## GaAlN2 [P3m1]
r2SCAN+rVV10 results
V/N: 10.8 Å3/atom

## RbCdScSe3 [Cmcm]
GGA-PBEsol results
V/N: 27.3 Å3/atom